otherwise hydrogen-covered silicon (110) surface, reaction AsH2C(CH3)3(g) → AsHC(CH3)3* + H* (dissociative adsorption) at two bonded surface atoms (bare Si and bare Si), A = 1.25 nm² per surface cell; r2SCAN+rVV10; zero-point energy correction to the activation energy from the adsorbed state -0.09 eV; difference in zero-point energy between the transition state and the separated reactants -0.05 eV; zero-point vibrational contribution to ΔE<sub>ads</sub> in the pre-reaction state 0.04 eV; zero-point vibrational energy (ZPVE) correction to the reaction energy of the product relative to the separated reactants 0.02 eV
non-crystalline InGaZnO<sub>4</sub> with 6.9 surface OH per nm², reaction O-H* + O-ZnEt* → (O)2Zn* + C2H6 (later ligand exchange; following O-H* + ZnEt2 → O-ZnEt* + C2H6; the grafted Zn is bonded to two O of the surface), A = 1.16 nm² per surface cell; r2SCAN+rVV10 (remark: one patch of a glass that a learned potential made); zero-point correction to the activation barrier -0.13 eV
(0001) surface of β-Si<sub>3</sub>N<sub>4</sub> covered by 6.0 NH<sub>2</sub> and 6.0 NH per nm², reaction N-AlCl2* + NH3 → N-AlCl(NH2)* + HCl (co-reactant's ligand exchange; following N-H* + AlCl3 → N-AlCl2* + HCl; the grafted Al is bonded to one N and two NH2 of the surface), A = 1.50 nm² per surface cell; r2SCAN+rVV10; zero-point correction to the activation barrier (from an intermediate) -0.01 eV; difference in zero-point energy between the transition state and the separated reactants 0.07 eV; zero-point vibrational contribution to ΔE<sub>ads</sub> in the pre-reaction state 0.07 eV; ΔZPE of reaction (separated reactants → separated products) -0.11 eV
2×2 Al adatom structure of clean AlN(0001), reaction GeH4(g) → GeH3* + H* (dissociative adsorption; GeH3 goes to the Al rest atom and H to the Al adatom) at an adatom and the nearest rest atom (bare Al and bare Al), A = 1.00 nm² per surface cell; r2SCAN+rVV10; zero-point energy correction to the activation energy from the adsorbed state -0.04 eV; difference in zero-point energy between the transition state and the separated reactants -0.02 eV; zero-point vibrational contribution to ΔE<sub>ads</sub> in the pre-reaction state 0.03 eV
α-cristobalite SiO<sub>2</sub>(101) with 4.9 × 10¹⁴ F atoms per cm², ligand transfer F* + Zn(CH3)2 → CH3* + ZnF(CH3), which hands CH3 to a top Si atom (originally bonded to 3 O and 1 F), surface area of 1.63 nm² per cell; r2SCAN+rVV10; zero-point correction to the activation barrier from the adsorbed state 0.00 eV; ΔZPE‡ (separated reactants → TS) 0.03 eV; change in zero-point energy on adsorption, before reaction 0.03 eV; ΔZPE of reaction (separated reactants → separated products) 0.03 eV
otherwise H-passivated 4H-SiC(0001) surface with bilayer-high steps, reaction SiH2Cl* + H* → SiH2* + HCl(g) (elimination from an adsorbed fragment; the group's Cl leaves with the other site's H) at an atom of a step's edge and the lower terrace's nearest (C-SiH2Cl and Si-H), A = 2.62 nm² per surface cell; r2SCAN+rVV10 (remark: the reference surface relaxed to a lower form); zero-point correction to the activation barrier -0.14 eV; difference in zero-point energy between the separated products and the reactant state (products minus reactant) -0.12 eV
Si<sub>0.5</sub>Ge<sub>0.5</sub>(100) 2×1 with a single H bonded to each dimer atom, etch step (*Ge)(*GeH)(*Si)SiH + HF(g) + H2O(g) → (*Ge)(*GeH)(*Si)SiF + H2(g) + H2O(g) (HF replacing H, with H2O as the proton's relay), initial bond lengths at one Si site: Si–H 1.49 Å, Si–Si 2.36 Å, Si–Ge 2.40 and 2.45 Å, cell area 1.22 nm²; r2SCAN+rVV10 (remark: one random arrangement of the alloy); zero-point correction to the activation barrier from the adsorbed state -0.07 eV; ΔZPE‡ (separated reactants → TS) 0.10 eV; zero-point correction to the co-adsorption energy of both molecules before reaction 0.17 eV; ΔZPE of reaction (separated reactants → separated products) -0.12 eV
hydroxylated rutile SnO2(110), with 4.7 terminal OH and 4.7 bridging OH per nm², reaction O-H* + SiMe3(NMe2) → O-SiMe3* + HNMe2 (first ligand exchange), 1.29 nm² cell; r2SCAN+rVV10 (remark: sensitive to the slab's thickness; the saddle covers only a later part of the step); ΔZPE‡ from the initial state of the path 0.03 eV; difference in zero-point energy between the transition state and the separated reactants 0.04 eV